Calculated properties

Calculations on SrCu3Ga2 (P6/mmm) with r2SCAN yield an ε_2^inter(0.5 eV) of 122, an ε_2^inter(0.75 eV) of 39, an ε_2^inter(1 eV) of 16, an ε_2^inter(1.25 eV) of 14, an ε_2^inter(1.5 eV) of 12 and an ε_2^inter(2 eV) of 14.
Calculations on Sr2IrPtIn4 (Amm2) with r2SCAN yield an ε_2^inter(0.5 eV) of 53, an ε_2^inter(0.75 eV) of 37, an ε_2^inter(1 eV) of 24, an ε_2^inter(1.25 eV) of 20, an ε_2^inter(1.5 eV) of 21 and an ε_2^inter(2 eV) of 12.